| Formula | Symmetry | Method | ΔE_f [eV/atom] |
|---|---|---|---|
| AuIn2Se4 | I-4 | r2SCAN+rVV10 | -0.4 |
| Li2CuP4O12 | P-1 | r2SCAN+U | -2.3 |
| orthorhombic Cu5Ni6Pd | Immm | DFT-r2SCAN | 0.1 |
| rhombohedral Bi3Cs3NpSe8 | R-3m | r2SCAN+rVV10 | -1.1 |
| orthorhombic Ga2HfZr3 | Fmm2 | DFT-r2SCAN | -0.5 |
| CrMnRhGe | F-43m | DFT-r2SCAN | -0.3 |
| Mg2Ni2Al3 | C2/m | DFT-r2SCAN | -0.4 |
| monoclinic CaCl6K2 | C2/m | r2SCAN+rVV10 | -2.0 |
| orthorhombic Fe3Ni2Pd | Cmmm | DFT-r2SCAN | -0.1 |
| monoclinic Co6IrNi3 | P21/m | DFT-r2SCAN | 0.0 |
| triclinic C14H10ClNO3S | P-1 | r2SCAN+rVV10 | -0.2 |
| orthorhombic Hf2IrNZr | Cmcm | DFT-r2SCAN | -1.3 |
| hexagonal BaMnO9Si3 | P-6c2 | r2SCAN+U | -2.9 |
| rhombohedral BiCa2O6Sn | R3 | DFT-r2SCAN | -2.2 |
| tetragonal In9ScY2 | P4/mmm | DFT-r2SCAN | -0.5 |
| tetragonal Co3Ni4 | I4/mmm | DFT-r2SCAN | 0.0 |